Q: What does LDA+SOC give for rhombohedral Ti3Mg2 in R-3m (biaxial ε∥ = -1.6%, (0001) plane)?
A: The average DOS within approximately ±0.2 eV of the Fermi level is 1.530 states/eV per atom, the highest spin moment of any atom is 0.623 μB and the highest atom-resolved orbital moment mL in absolute value is 0.012 μB.

Q: What does optB88-vdW give for trigonal V2TaNbN4 in P3m1?
A: The average DOS within approximately ±0.2 eV of the Fermi level is 0.587 states/eV per atom.